DFT results

Crystal & Symmetry & Case & Theory & Remark & Result \\
\hline
the gas-phase ion-pair formation e⁻ + AlMe(OH)2 → Al(OH)2⁺ + CH3⁻ + e⁻ & - & - & B2GP-PLYP-D3(BJ)//ωB97X-D3(BJ) & not checked against measurements; a structure keeps a stray imaginary mode & thermochemical threshold energy at 0 K 10.80 eV \\
dissociation step C2(a) → 2 C(a) on NiSi(111) with an outermost layer of Ni and Si atoms & - & - & RPBE//rev-vdW-DF2 & - & activation barrier from the adsorbed reactant 1.99 eV \\
ScIr$_{3}$B$_{4}$ & No. 176 & structure optimized with r2SCAN & r2SCAN+SOC + Boltzmann transport with a constant mean free path & the same calculation in r2SCAN missed its lab check & ordinary weak-field Hall coefficient at 295 K (negative if electron-like) (field along a) 26.2 ×10⁻¹⁰ m³/C; ordinary weak-field Hall coefficient at 295 K (negative if electron-like) (field along c) 30.5 ×10⁻¹⁰ m³/C; ordinary weak-field Hall coefficient at 295 K (negative if electron-like) (averaged over directions) 27.6 ×10⁻¹⁰ m³/C \\
4H-SiC & - & arsenic-hydrogen pair (As$_\text{Si}$–H$_\text{i}$), 4H, Si(k) site, q = +1, S = 1/2, approx. Cs symmetry & DD-PBE0 on HSE06 geometries & this charge is never the stable one & net spin on all the As atoms 0.36 electrons; net spin on all the C atoms 0.36 electrons; net spin on all the H atoms 0.11 electrons; net spin on all the Si atoms 0.16 electrons \\
a regular Hf-O bond near the interface of amorphous HfO2 on monolayer WSe2 & - & 2.4 Å into the amorphous HfO2 from interface 1, total charge 0, reaction: Hf-O + H2O → Hf-OH + H-O & r2SCAN+rVV10 & one path at one site in one model; the end is hardly a minimum; the products have a lower arrangement; not checked against measurements & energy of the final state relative to the neutral site alone and H2O in the gas 0.17 eV \\
HfAl & No. 63 & jump of one matrix aluminum atom into an adjacent vacant aluminum site, jump vector (0, 0.14, 0.5) in fractional coordinates, jump length 2.62 Å & LAK + a wind-force scattering model & the same calculation in r2SCAN missed its lab check; its sign is often wrong in transition metals & electron-wind coefficient K, the wind's effective charge times the resistivity (negative if pushed along the electron flow) (current along the jump) -79 μΩ cm \\
InGaZnO$_{4}$ & No. 10 & fluorine-fluorine pair (F$_\text{i}$–F$_\text{i}$), Ga and Zn ordered in rows, charge -1, spin 1/2, about Cs symmetry, nucleus: Zn with 6 O at 2.00 to 2.29 Å, 2.24 Å from the atom with the most spin & PBEsol on HSE06 geometries & this charge is never the stable one & net spin on the atom (in its Voronoi cell) 0.022 electrons \\
surface reaction NH$_{3}$(ads) + Cl(ads) → NH$_{2}$(ads) + HCl(ads) on Mo(110) bearing 8.9 preadsorbed Cl per nm² & - & 1.12 nm² of surface per periodic cell & optB88-vdW//rev-vdW-DF2 & the same calculation in rev-vdW-DF2 missed its lab check on clean surfaces' barriers; the barrier may be too high, as the path starts above the reactants' lowest state; the layer rearranges into a higher form than its reference, and a lower one may exist; it binds differently on the clean surface; the clean surface's value is doubtful & energy of the transition state less that on the clean surface, both relative to the gas 1.65 eV \\
slab model of the orthorhombic Pca21 ZrO$_{2}$ (001) surface (free-standing, 7 cation layers) & - & polar c axis, bare surfaces, positive and negative faces defined by the polarization before relaxation & r2SCAN+rVV10 & not checked against measurements; the film left that phase as it relaxed, and what it became depends on the search & spacing between cation layers 1 and 2 (counted from the polarization's positive face) 2.728 Å; spacing between cation layers 2 and 3 (counted from the polarization's positive face) 2.648 Å; spacing between cation layers 3 and 4 (counted from the polarization's positive face) 2.658 Å; spacing between cation layers 4 and 5 (counted from the polarization's positive face) 2.651 Å; spacing between cation layers 5 and 6 (counted from the polarization's positive face) 2.655 Å; spacing between cation layers 6 and 7 (counted from the polarization's positive face) 2.662 Å \\
SrGa2H2 & P-3m1 & r2SCAN structure & PBEsol + Boltzmann transport with a constant mean free path & not checked against measurements & transverse orbital magnetoresistance Δρ/ρ (averaged over three axes, with field times mean free path at 100 T nm) 2.2 %; transverse orbital magnetoresistance Δρ/ρ (averaged over three axes, with field times mean free path at 1000 T nm) 120 %; longitudinal orbital magnetoresistance Δρ/ρ (averaged over three axes, with field times mean free path at 100 T nm) 0.62 %; longitudinal orbital magnetoresistance Δρ/ρ (averaged over three axes, with field times mean free path at 1000 T nm) 20 % \\
Si(100)-(2×1) with the dangling bond of each dimer atom saturated by H & - & band of the antisymmetric Mo-O stretch of O bonded to Mo (one mode per cell) at the reacting site after the step Si-H* + MoO2Cl2 → Si-MoO2Cl* + HCl, cell covering 1.2 square nanometres & rev-vdW-DF2 & the product may have lower forms & mean length of the stretching bonds 1.703 Å \\
interstitial H in amorphous Ga-Zn oxide (Ga:Zn = 1:1) & - & 162-atom sample no. 3, Fermi level at the conduction band minimum, against ½H2 & hybrid DFT (HSE06) & a learned potential made the glass; not checked against measurements & formation energy at the most stable site (charge +1) -0.52 eV; formation energy at the most stable site (charge -1, counting only the hydride at -1) -0.39 eV \\
Σ7 (41-50) twin boundary in WC-type TaN & - & - & LAK + Landauer transport & the same calculation in r2SCAN missed its lab check on pure metals' clean boundaries; a lower structure may exist; sensitive to the cell, as the crystal has few channels & specific resistance 162 fΩ m²; mean electron reflection probability 82.4 %; Landauer conductance per area 0.005091 ×10¹⁵ S/m² \\
vacant O site near the boundary between non-crystalline SiO$_{2}$ and non-crystalline InGaZnO$_{4}$ (model 2) & - & 5.4 Å into the amorphous SiO2 from interface 1, total charge 0, reaction: Si-Si + HCl → Si-Cl + H-Si & DFT (r2SCAN) & one path at one site in one model; may include a change elsewhere in the stack; not checked against measurements & forward barrier 1.66 eV; reverse barrier 1.39 eV; reaction energy (final less initial state) 0.27 eV \\
amorphous In-Ga mixed oxide with a molar In-to-Ga ratio of 2:1 & - & O atom (bonded to 5 In; 2.99 Å from the defect) at interstitial H (charge +1; as a hydroxyl; nearest metals In at 2.4 Å, In at 2.6 Å, In at 2.7 Å, In at 2.7 Å and Ga at 2.9 Å) & LAK on r2SCAN geometries & such values missed their lab check; a learned potential made the glass & quadrupole coupling C_Q of ¹⁷O -2.02 MHz \\
clean Ru(0001) surface & - & N atom (in C8H24N4Ta; bonded to 2 C and Ta; N-C 1.44 Å, N-Ta 2.07 Å) of reacted Ta(NMe2)5 (split into C8H24N4Ta (on Ru) and C2H6N (on Ru)), surface concentration Γ = 0.99 nm⁻² & r2SCAN on r2SCAN+rVV10 geometries & other products may be lower & Bader charge of N (ground state) -1.25 e \\